DD-RSH-CAM run on NaScAs2O7 (C2), Sn substituting for As, 25% Sn finished: computed energy gap between occupied and unoccupied states = 5.415 eV, total spin moment m_s of the cell = 1 μB, largest atomic spin magnetic moment = 0.785 μB